First-principles data

When diamond cubic Si (space group Fd-3m) is calculated with Tersoff (force field), the isotropic aggregate V$_{S}$ is 4.712 km s⁻¹ and the Debye temperature derived from elastic moduli is 575.1 K. Experiment gives it a transverse speed of sound of 5.41 km/s and a Debye temperature of 640 K (diamond, 300 K). We ran rVV10 on bcc Sb and found that its isotropic aggregate V$_{S}$ is 1.449 km s⁻¹ and its Debye temperature derived from elastic moduli is 159.4 K. When Sb (R-3m) is measured, the Debye temperature is 200 K (0 to 300 K, approximate value). When Sb (α-As type, R-3m) is measured, the transverse speed of sound is 1800 m/s. We ran PET-OMAD-S (machine-learned potential) on SrGeTeS$_{6}$ (space group P$\bar{3}$1c, no. 163) and found that its isotropic aggregate V$_{S}$ is 2.226 km s⁻¹ and its Debye temperature derived from elastic moduli is 256.4 K. We ran DFT (LDA) on ordered In$_{0.5}$Al$_{0.5}$P (space group P3m1, no. 156) and found that its isotropic aggregate V$_{S}$ is 3.224 km s⁻¹ and its Debye temperature derived from elastic moduli is 380.0 K.